First-principles data

V2O5 (C2/m) by PBE+D3(BJ) => crystallographic density Dx 3.642 g/cm^3, average nearest-neighbor distance 1.804 Å, length of lattice vector a 11.09 Å, lattice parameter b 2.879 Å, lattice constant c 5.211 Å, angle between the a and c axes of the conventional cell 94.74 degrees; vs experimental value: V2O5 (orthorhombic, Pmmn): density = 3.36 g/cm³
TaCrRu₂N₄ (P3m1) by DFT-PBEsol => crystallographic density Dx 10.42 g/cm^3, average nearest-neighbor distance 2.057 Å, length of lattice vector a 2.891 Å, lattice constant c 10.81 Å, avg. NN distance at the Ta site (6 neighbors) 2.131 Å
ordered Mg₀.₅Zn₀.₅ (Fd3̄m) by DFT-PBEsol => crystallographic density Dx 4.360 g/cm^3, average nearest-neighbor distance 2.810 Å, length of lattice vector a 6.489 Å, avg. NN distance at the Mg site (8 neighbors) 2.810 Å
SnSeTe (P3m1) by rev-vdW-DF2 => crystallographic density Dx 6.452 g/cm^3, average nearest-neighbor distance 2.924 Å, length of lattice vector a 4.178 Å, lattice constant c 5.539 Å, avg. NN distance at the Sn site (6 neighbors) 2.944 Å